Calculated properties

| Crystal | Case | Method | Remark | ΔEf (charge -1) [eV] | ΔEf (charge -2) [eV] |
|---|---|---|---|---|---|
| interstitial O in amorphous In-Ga oxide (In:Ga = 3:1) | at a site where it rests at charge 0 as a peroxide ion, with O bonded to In at 2.11 Å, In at 2.13 Å, and O bonded to In at 2.12 Å, Ga at 2.14 Å, Fermi level at the conduction band minimum, against ½O2 | HSE06 (relaxed in HSE06) | a learned potential made the glass; not checked against measurements, and a related check on crystals missed; one site in one model; includes a lasting rearrangement of the glass | 0.47 | -0.57 |